Calculated properties

compound	space group	method	remark	calculated extension of empty surface states into the gap from the conduction band edge [eV]	calculated extent of occupied surface states into the band gap [eV]	calculated part of the energy gap E_g taken up by surface states [eV]
cubic PbTiO3	Pm-3m, No. 221	a search for surface states (r2SCAN)	the crystal distorts in a learned potential	0.02	0.00	0.02
LuAlO3	Pnma	a search for surface states (r2SCAN)	may differ on a face or cut of like energy	2.29	0.50	2.79
MgB4	Pnma, No. 62	a search for surface states (r2SCAN)	may differ on a face or cut of like energy	0.36	0.00	0.36
Cu2HgSiSeS3	Cm, No. 8	a search for surface states (r2SCAN)	may differ on a face or cut of like energy	0.00	0.03	0.03
BaGa2As2	P21/c, No. 14	a search for surface states (r2SCAN+rVV10)	may differ on a face or cut of like energy	0.30	0.02	0.31
SrCaSn	Pnma, No. 62	a search for surface states (r2SCAN)	may differ on a face or cut of like energy	0.00	0.00	0.00
TlAgS	Pnma, No. 62	a search for surface states (r2SCAN)	a narrow gap among heavy atoms, without spin-orbit coupling	0.00	0.00	0.00
α-CdP2	-	a search for surface states (r2SCAN)	-	0.00	0.00	0.00